Computed values

Formula  Symmetry  Theory  Result
PtCu₃  Pm3̄m  r2SCAN  mean on site force constant (Pt) 187 N/m; mean on site force constant (Cu) 117 N/m
Cs₈Ta₆O₁₉  I4/m  r2SCAN  mean on site force constant (Cs) 35 N/m; mean on site force constant (Ta) 605 N/m; mean on site force constant (O) 220 N/m